According to r2SCAN with a full core hole, a random O atom in underdense amorphous InGaZnO$_4$ of density 5.24 g/cm³ (pristine) (remark: such values missed their lab check; a learned potential made the glass) has a photon energy at which the O K-edge absorption cross-section rises to 0.25 Mb (mean of 64 sites, 1 eV broadening, calibrated on the experimental ZnO peak) of 532.13 eV, a lowest O K-edge XAS onset energy among 64 sites (at a cross section of 0.25 Mb, broadened by 1 eV, aligned to the experimental ZnO peak) of 531.37 eV, an O K-edge XANES onset energy (maximum across 64 sites, 0.25 Mb cross-section criterion, 1 eV broadening, energy scale aligned with the measured ZnO peak) of 533.25 eV, an O K-edge onset std. dev. (1σ, 64 sites) of 0.49 eV, a site-averaged oxygen K-edge X-ray absorption onset for the 6 atoms bound to 2 gallium and 1 zinc (taken at 0.25 Mb after 1 eV broadening and calibration to the experimental peak of ZnO) of 532.73 eV and a mean O K-edge NEXAFS onset of the 3 sites having 3 Ga as bonded neighbours (threshold of 0.25 Mb, spectra broadened by 1 eV and calibrated to the experimental peak of ZnO) of 533.04 eV.